First-principles data

- Al₂Lu (space group No. 227), aluminum antisite on the lutetium site (AlLu): PBEsol + dilute-defect thermodynamics with r2SCAN vibrations (remark: not checked against measurements) log10 of the equilibrium defect concentration per lattice site at 400 °C in the stoichiometric crystal -10.1, log₁₀ of the thermal-equilibrium defect concentration per lattice site at 400 °C for an 0.2 at.% Al excess -2.7, log₁₀ of the thermal-equilibrium defect concentration per lattice site at 400 °C for an 0.2 at.% Lu excess -17.4
- InGaZnO4 (R3m) with Hf on 25% of the Ga sites (3.1×10²¹ cm⁻³), crystal with Ga and Zn in separate layers, periodic array of neutral dopants, at the undoped r2SCAN lattice, no spin-orbit coupling: TASK on r2SCAN geometries (remark: not checked against measurements) number of conduction-band electrons per donor 1
- C2H2 adsorbed on Al/Ni-terminated NiAl(110): rev-vdW-DF2 shortest C–Al bond length between adsorbate and surface 2.02 Å, shortest C–Ni bond length between adsorbate and surface 2.10 Å, adsorbate C–H bond length 1.10 Å, C–C bond length in the adsorbate 1.40 Å
- amorphous Ga2O3, O atom (bonded to 3 Ga; 3.51 Å from the defect) at an O vacancy holding one H (charge +1; as H on metal; the missing O was bonded to 3 Ga; nearest metals Ga at 1.9 Å, Ga at 2.2 Å, Ga at 2.3 Å, Ga at 3.3 Å and Ga at 3.7 Å): LAK on r2SCAN geometries (remark: such values missed their lab check; a learned potential made the glass) C_Q(¹⁷O) 5.97 MHz
- As-doped wurtzite GaN (8.33% anion substitution), zero stress, Ga₄₈N₄₄As₄ supercell, homogeneous polarization switching via the layered hexagonal phase: HSE06 on r2SCAN+rVV10 geometries calculated bandgap (at the transition state) 2.15 eV
- (2×1)-reconstructed Si(100) carrying one H on every dimer atom, etch step (*Ge)2(*GeH)SiH + H(g) → (*Ge)2SiH2 + *GeH• (H• breaking the Si-Ge dimer bond, from the Si side; Ge in place of three of the site's Si neighbours), 1.18 nm² surface cell: RPBE//r2SCAN+rVV10 (remark: not checked against measurements) reaction energy from the separated reactants to the product -1.26 eV
- alpha-quartz silicon(IV) oxide (space group No. 154), substitutional osmium impurity at the silicon site (OsSi), minimum-energy configuration at every charge state: DD-r2SCAN (remark: the spin is unsure; not checked against measurements) (0/+) charge transition level above the VBM 4.60 eV, pressure dependence of the (+1/0) level above EV, d(ET − EV)/dP 25 meV/GPa, pressure coefficient of the (+1/0) transition level relative to the conduction band, as depth below the CBM 104 meV/GPa
- RuTi (space group No. 221), copper diffusion by exchange with a vacancy, substituting for Ru, as a complex with a vacant Ru site: optB86b-vdW on r2SCAN geometries (remark: not checked against measurements; an upper bound; activation energies built on it missed their lab check) migration barrier in all three dimensions 3.87 eV, E_saddle,max (solute hops) − E_min (solute–vacancy pair) 3.15 eV
- CH2C(O)CHC adsorbed on Mo(110): rev-vdW-DF2 shortest C–Mo bond length between adsorbate and surface 2.09 Å, shortest O–Mo bond length between adsorbate and surface 2.12 Å, longest C-C bond length in the adsorbate 1.46 Å, maximum C-H bond length within the adsorbate 1.11 Å, adsorbate C–O bond length 1.37 Å
- cluster of 6 Cu atoms on adsorbate-free tetragonal W₂N(001) isostructural with β-Mo₂N, lowest-energy structure found, unreacted with the surface: PBEsol (remark: the same calculation in r2SCAN+rVV10 missed its lab check; the surface is metastable, as it has a lower form; the flat form isn't level) −E_form per atom of the adsorbed cluster, relative to isolated adatoms (positive = stable) 0.04 eV, energy required to detach a single atom from the cluster onto the bare surface as an isolated adatom -0.08 eV, E_form per atom (vs. bulk metal) 0.12 eV, average energy per atom needed to remove all atoms of the cluster from the surface to vacuum as free atoms 3.95 eV, fragmentation energy into adsorbed clusters of 4 and 2 atoms 0.90 eV, fragmentation energy into adsorbed clusters of 3 and 3 atoms 0.65 eV
- Ir(111), with a quarter layer of O in fcc hollows (2×2), C atom (bonded to 3 H and N; one of 2 alike) of intact adsorbed HNMe2, coverage 0.98 per nm²: RPBE ΔSCF on r2SCAN+rVV10 geometries (remark: not checked against measurements) core-level C 1s binding-energy shift (relative to C bonded to 3 H and N in gaseous HNMe2, after adding the adsorbate-free surface's work function) -0.60 eV
- CH₃(ad) on Ru(0001) precovered with the same species at an areal density of 6.9 nm⁻², surface cell area 1.02 nm²: RPBE//rev-vdW-DF2 (remark: the same calculation in rev-vdW-DF2 missed its lab check on clean surfaces) Ead (negative = bound) -1.30 eV, adsorption energy penalty vs. the clean surface (positive = weaker binding) 0.49 eV